Calculated properties

According to DFT (r2SCAN), rhombohedral MgSc2HfS6 [R3] has a density-of-states mass of conduction electrons of 4.2 m0, a Nc at 300 K of 2.1e+20 cm^-3, a splitting between the lowest and second-lowest conduction bands of 0.05 eV, a mh* of 0.78 m0, a m*_DOS,h of 0.85 m0 and a NV (300 K) of 2e+19 cm^-3.
According to DFT (r2SCAN), rhombohedral CaHg2TeO6 [R-3] has a density-of-states mass of conduction electrons of 0.33 m0, a Nc at 300 K of 4.7e+18 cm^-3, a splitting between the lowest and second-lowest conduction bands of 2.10 eV, a mh* of 2.4 m0, a m*_DOS,h of 3.9 m0 and a NV (300 K) of 1.9e+20 cm^-3.
At the r2SCAN+U level, trigonal CsFe(SO4)2 [P-3] shows a density-of-states mass of conduction electrons of 12 m0, a Nc at 300 K of 1e+21 cm^-3, an energy offset of the next same-spin conduction band of 0.01 eV, a mh* of 9.3 m0, a m*_DOS,h of 8.1 m0 and a NV (300 K) of 5.8e+20 cm^-3.
According to DFT (r2SCAN), cubic Rb2NaIrO6 [Fm-3m] has a density-of-states mass of conduction electrons of 2.6 m0, a Nc at 300 K of 1e+20 cm^-3, a splitting between the lowest and second-lowest conduction bands of 0.56 eV, a mh* of 4.2 m0, a m*_DOS,h of 13 m0 and a NV (300 K) of 1.2e+21 cm^-3.
At the r2SCAN+rVV10 level, In2GeIBrCl2 [I4mm] shows a density-of-states mass of conduction electrons of 0.89 m0, a Nc at 300 K of 2.1e+19 cm^-3, a splitting between the lowest and second-lowest conduction bands of 0.00 eV, a mh* of 0.19 m0, a m*_DOS,h of 0.38 m0 and a NV (300 K) of 5.9e+18 cm^-3.
At the r2SCAN+U level, monoclinic Ni3(PO4)(P2O7) [P21/c] shows a density-of-states mass of conduction electrons of 5.9 m0, a Nc at 300 K of 3.6e+20 cm^-3, an energy offset of the next same-spin conduction band of 0.01 eV, a mh* of 13 m0, a m*_DOS,h of 9.6 m0 and a NV (300 K) of 7.4e+20 cm^-3.
According to r2SCAN+rVV10, trigonal LiScP2S6 [P-31c] has a density-of-states mass of conduction electrons of 4.8 m0, a Nc at 300 K of 2.6e+20 cm^-3, a splitting between the lowest and second-lowest conduction bands of 0.00 eV, a mh* of 2.1 m0, a m*_DOS,h of 3.8 m0 and a NV (300 K) of 1.8e+20 cm^-3.
According to DFT (r2SCAN), monoclinic GdWO4Cl [C2/m] has a density-of-states mass of conduction electrons of 1.5 m0, a Nc at 300 K of 4.8e+19 cm^-3, an energy offset of the next same-spin conduction band of 0.16 eV, a mh* of 1.8 m0, a m*_DOS,h of 9.9 m0 and a NV (300 K) of 7.8e+20 cm^-3.
At the r2SCAN+rVV10 level, triclinic C10H17ON [P1] shows a density-of-states mass of conduction electrons of 4.0 m0, a Nc at 300 K of 2e+20 cm^-3, a splitting between the lowest and second-lowest conduction bands of 0.11 eV, a mh* of 13 m0, a m*_DOS,h of 14 m0 and a NV (300 K) of 1.4e+21 cm^-3.
At the r2SCAN+rVV10 level, rhombohedral BaIn2Br6 [R3] shows a density-of-states mass of conduction electrons of 0.63 m0, a Nc at 300 K of 1.3e+19 cm^-3, a splitting between the lowest and second-lowest conduction bands of 2.01 eV, a mh* of 1.6 m0, a m*_DOS,h of 3.2 m0 and a NV (300 K) of 1.5e+20 cm^-3.
According to r2SCAN+U+rVV10, triclinic C8H14CoO12 [P-1] has a density-of-states mass of conduction electrons of 3.9 m0, a Nc at 300 K of 2e+20 cm^-3, an energy offset of the next same-spin conduction band of 0.39 eV, a ΔE from CBM to opposite-spin CBM of 0.01 eV, a mh* of 20 m0 and a m*_DOS,h of 7.6 m0.
According to DFT (r2SCAN), Y2NpN4 [Pbam] has a density-of-states mass of conduction electrons of 2.8 m0, a Nc at 300 K of 1.2e+20 cm^-3, an energy offset of the next same-spin conduction band of 0.00 eV, a mh* of 6.6 m0, a m*_DOS,h of 7.9 m0 and a NV (300 K) of 5.6e+20 cm^-3.
According to r2SCAN+rVV10, hexagonal LiBa2AgP2 [P-6m2] has a density-of-states mass of conduction electrons of 1.5 m0, a Nc at 300 K of 4.7e+19 cm^-3, a splitting between the lowest and second-lowest conduction bands of 0.05 eV, a mh* of 0.32 m0, a m*_DOS,h of 0.63 m0 and a NV (300 K) of 1.2e+19 cm^-3.
According to r2SCAN+rVV10, rhombohedral Rb2K2HgAs2 [R-3m] has a density-of-states mass of conduction electrons of 0.28 m0, a Nc at 300 K of 3.8e+18 cm^-3, a splitting between the lowest and second-lowest conduction bands of 1.73 eV, a mh* of 2.5 m0, a m*_DOS,h of 5.7 m0 and a NV (300 K) of 3.4e+20 cm^-3.
At the r2SCAN+rVV10 level, Ba3Sn2Sb4 [C2/c] shows a density-of-states mass of conduction electrons of 0.96 m0, a Nc at 300 K of 2.3e+19 cm^-3, a splitting between the lowest and second-lowest conduction bands of 0.22 eV, a mh* of 0.35 m0, a m*_DOS,h of 0.47 m0 and a NV (300 K) of 8.2e+18 cm^-3.
At the DFT (r2SCAN) level, orthorhombic FrCuGaF6 [Imma] shows a density-of-states mass of conduction electrons of 11 m0, a Nc at 300 K of 8.7e+20 cm^-3, an energy offset of the next same-spin conduction band of 2.89 eV, a mh* of 22 m0, a m*_DOS,h of 12 m0 and a NV (300 K) of 1e+21 cm^-3.
According to r2SCAN+U, rhombohedral GeWF6 [R-3] has a density-of-states mass of conduction electrons of 22 m0, a Nc at 300 K of 2.6e+21 cm^-3, an energy offset of the next same-spin conduction band of 0.99 eV, a mh* of 8.9 m0, a m*_DOS,h of 10 m0 and a NV (300 K) of 8.4e+20 cm^-3.
At the r2SCAN+rVV10 level, cubic K3HSe [Pm-3m] shows a density-of-states mass of conduction electrons of 0.48 m0, a Nc at 300 K of 8.3e+18 cm^-3, a splitting between the lowest and second-lowest conduction bands of 0.62 eV, a mh* of 1.8 m0, a m*_DOS,h of 4.8 m0 and a NV (300 K) of 2.6e+20 cm^-3.
At the DFT (r2SCAN) level, rock-salt InN [Fm-3m] shows a density-of-states mass of conduction electrons of 0.091 m0, a Nc at 300 K of 6.9e+17 cm^-3, a mh* of 0.56 m0, a m*_DOS,h of 11 m0, a NV (300 K) of 9.5e+20 cm^-3 and a ΔE(VB1–VB2) of 0.00 eV.
At the r2SCAN+rVV10 level, triclinic C11H9ClN2 [P-1] shows a density-of-states mass of conduction electrons of 3.0 m0, a Nc at 300 K of 1.3e+20 cm^-3, a splitting between the lowest and second-lowest conduction bands of 0.05 eV, a mh* of 4.3 m0, a m*_DOS,h of 4.8 m0 and a NV (300 K) of 2.7e+20 cm^-3.
At the DFT (r2SCAN) level, monoclinic CuAlGe2S6 [C2/c] shows a density-of-states mass of conduction electrons of 0.82 m0, a Nc at 300 K of 1.9e+19 cm^-3, a splitting between the lowest and second-lowest conduction bands of 0.12 eV, a mh* of 1.9 m0, a m*_DOS,h of 3.3 m0 and a NV (300 K) of 1.5e+20 cm^-3.
At the r2SCAN+rVV10 level, CeEuAgTe2Se [Cmcm] shows a density-of-states mass of conduction electrons of 1.0 m0, a Nc at 300 K of 2.7e+19 cm^-3, an energy offset of the next same-spin conduction band of 0.01 eV, a ΔE from CBM to opposite-spin CBM of 0.14 eV, a m*_DOS,h of 35 m0 and a NV (300 K) of 5.2e+21 cm^-3.
According to DFT (r2SCAN), tetragonal Np4PuS10 [I4/m] has a density-of-states mass of conduction electrons of 6.2 m0, a Nc at 300 K of 3.9e+20 cm^-3, an energy offset of the next same-spin conduction band of 0.00 eV, a ΔE from CBM to opposite-spin CBM of 1.17 eV, a mh* of 1.3 m0 and a m*_DOS,h of 0.78 m0.
At the r2SCAN+rVV10 level, trigonal FeSn2(CN)6 [P-3] shows a density-of-states mass of conduction electrons of 5.0 m0, a Nc at 300 K of 2.8e+20 cm^-3, a splitting between the lowest and second-lowest conduction bands of 0.07 eV, a mh* of 2.8 m0, a m*_DOS,h of 2.9 m0 and a NV (300 K) of 1.3e+20 cm^-3.